| compound | case | functional | remark | average initial-state O 1s BE shift vs. the same atoms in the defect-free cell [eV] |
|---|---|---|---|---|
| amorphous InGaZnO<sub>4</sub> with a low mass density of 5.53 g cm⁻³ | 12 non-hydroxyl O atoms (those within 4 Å of the defect) at interstitial H (charge +1; as a hydroxyl; nearest metals Zn at 2.3 Å, Ga at 2.5 Å, In at 2.6 Å, Zn at 2.8 Å and In at 2.9 Å) | r2SCAN | not checked against measurements; a learned potential made the glass; without the cell's charged background, about 0.2 eV higher per unit of positive charge | 0.21 |